First-principles data

Mo<sub>2</sub>NbSe<sub>4</sub>Te<sub>2</sub>, neutral Mo vacancy (next to 6 Se) in a sheet, 27 atoms per supercell by WC => N(E) within ~0.4 eV of E<sub>F</sub> 0.501 states/eV per atom
Pd<sub>9</sub>Ta<sub>2</sub>Te (P4/mmm, No. 123), Nb incorporated on the Ta sublattice, on 1 of 4 sublattice sites by HSE => substitutional energy 0.31 eV
YWC2 (Pnma), (110) surface, 7.2 Å film by WC => N(E) within ~0.2 eV of E<sub>F</sub> 0.418 states/eV per atom
Ca<sub>2</sub>FN (Fd-3m, No. 227) by PBEsol+D3(BJ) (remark: doubtful) => directionally averaged hole effective mass (harmonic mean) 2.830 m_e
AuCuGe<sub>2</sub>Sr (I-4m2, No. 119), (100) surface, 10.9 Å thick by r²SCAN => surface formation energy 0.96 J m-2
Co<sub>4</sub>PdPt<sub>3</sub> (P4/mmm, No. 123), Fe incorporated on the Pt sublattice (site 2 of 2), dopant: Fe, 8.33% by r²SCAN => N(E) within ~0.4 eV of E<sub>F</sub> 0.827 states/eV per atom, spin polarization P close to the Fermi level -64.54 %, net spin magnetic moment per cell 41.3 μ_B, largest single-site spin moment (m<sub>max</sub>) 3.144 μ_B
Ag<sub>2</sub>Ba<sub>2</sub>Ca<sub>3</sub> (C2/m, No. 12) by HSE => calculated VBM–CBM gap 0.00 eV
Au<sub>2</sub>BaMgZn (I-4m2, No. 119) by GGA-PBEsol => N(E) within ~0.2 eV of E<sub>F</sub> 0.431 states/eV per atom, G<sub>VRH</sub> 19.57 GPa, Hill-averaged Young's modulus 52.85 GPa, C<sub>11</sub> 78.08 GPa, C<sub>12</sub> 45.58 GPa, C<sub>13</sub> 50.71 GPa
Ni<sub>3</sub>Sc<sub>2</sub>Y (P4/mmm, No. 123), (110) surface, 6.8 Å thick by r²SCAN => calculated VBM–CBM gap 0.00 eV
AsScSe (Pnma, No. 62), (001) surface, 4.5 Å thick by DFT-LDA => conduction band minimum below the vacuum level 5.40 eV
LaCo3Ga2 (P6/mmm), In substituting for Ga, 1 in 12 by r²SCAN => N(E) within ~0.4 eV of E<sub>F</sub> 0.716 states/eV per atom, spin polarization P close to the Fermi level -39.73 %, largest single-site spin moment (m<sub>max</sub>) 1.737 μ_B
Pd<sub>3</sub>Se (Cmcm, No. 63), (110) surface, 9.1 Å thick by HSE (remark: doubtful: it includes the strain energy of another functional's geometry) => surface formation energy 1.07 J m-2
AgPd<sub>2</sub>RhSc<sub>4</sub> (R-3m, No. 166), (10-10) surface, 6.7 Å thick by r2SCAN+D3(BJ) => calculated VBM–CBM gap 0.00 eV
Sb<sub>2</sub>Ti<sub>8</sub>Zn (C2/m, No. 12), (001) surface, 19.1 Å thick by HISS => N(E) within ~0.2 eV of E<sub>F</sub> 0.639 states/eV per atom
AlInMgTe<sub>4</sub> (I-4, No. 82), Ga incorporated on the In sublattice, on 1 of 5 sublattice sites by r²SCAN => substitutional energy 0.19 eV
Zr (Fm-3m), neutral Zr vacancy, 27-atom cell by r2SCAN+SOC => N(E) within ~0.4 eV of E<sub>F</sub> 1.361 states/eV per atom
Al5P3Sb2 (Imm2), (100) surface, 6.1 Å film by HISS => conduction band minimum below the vacuum level 4.94 eV
Ag2CdSiS4 (Pmn21), As substituting for Cd, 1 in 4 by r²SCAN => unit-cell parameter a 7.886 Å, unit-cell edge length b 6.873 Å, c-axis length 6.604 Å, average distance from the dopant site to its 4 nearest neighbors 2.660 Å, change in cell volume per atom 0.559 %
GeHfO<sub>4</sub> (P4/nbm, No. 125) by HLE16 => photon energy at which the absorption coefficient reaches 10 μm⁻¹ 4.397 eV, 589 nm reflectivity 13.04 %, index of refraction at 589 nm 2.130, imaginary part of the refractive index at 589 nm 0.000, index of refraction at 193 nm 2.493, imaginary part of the refractive index at 193 nm 0.740
uraninite (O<sub>2</sub>U), Cl incorporated on the O sublattice, on 1 of 16 sublattice sites by r²SCAN (remark: doubtful: the cells may be in different spin or electronic states, so their differences needn't come from the stated change) => substitutional energy 2.15 eV
Mg2ZnSSe2 (Cmc21), (100) surface, 18.5 Å film by rev-vdW-DF2 (remark: doubtful: it includes the strain energy of another functional's geometry) => surface formation energy 0.56 J m-2
CdSn<sub>4</sub>Te<sub>5</sub> (I4/m, No. 87) by GGA-PBEsol => N(E) within ~0.2 eV of E<sub>F</sub> 0.129 states/eV per atom, G<sub>VRH</sub> 24.41 GPa, Hill-averaged Young's modulus 62.69 GPa, C<sub>11</sub> 105.6 GPa, C<sub>12</sub> 33.06 GPa, C<sub>13</sub> 8.91 GPa
CaInMg (P31m, No. 157), neutral Mg antisite on the Ca site, 27 atoms per supercell by r²SCAN => N(E) within ~0.4 eV of E<sub>F</sub> 0.520 states/eV per atom
MgGaAlO4 (C2/m), neutral Al vacancy, 42-atom cell by HSE => calculated largest gap near E<sub>F</sub> 3.590 eV, calculated HOMO-LUMO energy gap ΔE<sub>HL</sub> 0.469 eV, net spin magnetic moment per cell 3 μ_B, largest single-site spin moment (m<sub>max</sub>) 0.747 μ_B
4H(b)-Se<sub>2</sub>Ta, Au incorporated on the Ta sublattice (site 1 of 2), dopant: Au, 25% by DFT-LDA => N(E) within ~0.4 eV of E<sub>F</sub> 0.645 states/eV per atom
S<sub>2</sub>Sc<sub>6</sub>Se<sub>3</sub>Si (C2/m, No. 12), (010) surface, 11.2 Å thick by HSE => calculated VBM–CBM gap 0.00 eV
ordered Ba<sub>0.5</sub>Sr<sub>0.25</sub>Ca<sub>0.25</sub> (P4mm, No. 99), Cs incorporated on the Ba sublattice (next to 8 Ba, 4 Ca and 2 Sr), on 1 of 16 sublattice sites by BEEF-vdW => N(E) within ~0.4 eV of E<sub>F</sub> 1.436 states/eV per atom
Pt<sub>2</sub>Si (I4/mmm, No. 139) by r²SCAN => unit-cell parameter a 3.945 Å, c-axis length 5.955 Å [expt.: a = 3.933, c = 5.91 Å (α, ZrH2 type, at 34 at.% Si)]
ordered In<sub>0.25</sub>Al<sub>0.75</sub>As<sub>0.5</sub>Sb<sub>0.5</sub> (P3m1, No. 156), (11-20) surface, 8.5 Å thick by MS-B86bl => valence band maximum below the vacuum level 4.95 eV
Ba<sub>2</sub>Bi<sub>2</sub>Mg (Cmc2<sub>1</sub>, No. 36), (110) surface, 9.6 Å thick by HSE => calculated lowest direct band-gap energy E<sub>dir</sub> 0.962 eV
wurtzite CdTe (P63mc), Mn substituting for Cd, 1 in 18 by GGA-PBEsol => substitutional energy 0.93 eV
Fe<sub>4</sub>Mn<sub>2</sub>Ni (R-3m, No. 166), (0001) surface, 13.9 Å thick by r²SCAN => magnetic moment 2.55 μB per atom